interstitial Cu diffusion along the (0001) twin boundary in WC-type TaN
functional: PBEsol
remark: not checked against measurements
segregation energy from the same defect in bulk TaN (negative if bound): -0.05 eV